First-principles data

Compound  Case  Functional  Remark  Reacting H-N distance at the transition state [Å]  Reacting Hf-O distance at the transition state [Å]  Reacting O-H distance at the transition state [Å]  Reacting Hf-N distance at the transition state [Å]
a-HfO2 with a surface OH coverage of 6.7 per nm²  reaction O-H* + Hf(NEtMe)4 → O-Hf(NEtMe)3* + HNEtMe (Hf(NEtMe)4 = tetrakis(ethylmethylamido)hafnium) at a full inhibitor layer of acetylacetone (enol) (bound by Hacac + OH* → C5H7O2* + H2O; 3.3 per nm²), less one molecule per cell,, 1.19 nm² cell  r2SCAN+rVV10  one patch of a glass that a learned potential made  1.02  2.66  1.81  2.42
a-SiO2 with a surface OH coverage of 4.1 per nm²  reaction O-H* + HfCp(NMe2)3 → O-Hf(C5H5)(NMe2)2* + HNMe2 (HfCp(NMe2)3 = (cyclopentadienyl)tris(dimethylamido)hafnium) at a full inhibitor layer of pivalic acid (bound by tBuCOOH + OH* → C5H9O2* + H2O; 2.8 per nm²), less one molecule per cell,, 1.45 nm² cell  r2SCAN+rVV10  an unconfirmed saddle; one patch of a glass that a learned potential made; the slab has a lower form  1.06  2.92  1.65  2.28